crystal	case	functional	remark	E$_a$(from adsorbed state, 250 °C) in the Arrhenius rate law [eV]	log10 of the rate constant from the adsorbed state in s⁻¹ at 250 °C	log10 k$_r$ (reverse reaction, k$_r$ in s⁻¹) at 250 °C	base-10 logarithm of the reactive sticking coefficient, 250 °C
amorphous SiO$_2$ film surface with an areal OH density of 4.1/nm²	reaction Mo(CO)6 → Mo(CO)5* + CO at a full inhibitor layer of (dimethylamino)trimethylsilane (bound by SiMe3(NMe2) + H* → SiC3H9* + C2H7N; 2.8 per nm²), 1.45 nm² supercell, gas pressure 10 Pa	transition-state theory on rev-vdW-DF2//r2SCAN+rVV10	not checked against measurements; one patch of a glass that a learned potential made; the slab has a lower form; with estimated vibrations	2.25	-9.6	7.0	-22.7